Simulation summary

r²SCAN gives CaMoRuP$_2$ (space group I$\bar{4}$m2) a Drude plasma energy ħΩ_p of 3.07 eV, a root-mean-square Fermi velocity of 3.51 ×10⁵ m/s, a ρλ of 18.9 ×10⁻¹⁶ Ω m², a minimum unscreened plasma frequency of 1.66 eV, a max. plasma freq. of 3.58 eV and a ρλ product along the best axis of 14.2 ×10⁻¹⁶ Ω m². r²SCAN predicts that Ba$_3$Al$_3$Si$_2$ (space group Cmcm) has a CIELAB lightness L* of 71, a redness (a*) of 1, a CIE b* of 1 and a chroma C* of 1.